Computed values

HfO2: polar orthorhombic HfO2 with 1 N and 3 H added, and 1 O removed, in charge state −1, structure 84dd18 by PBEsol -> E − E_initial -0.15 eV
Si: silicon with 1 B added and 3 Si removed, structure 01b5e6 by PBEsol -> E − E_initial -2.19 eV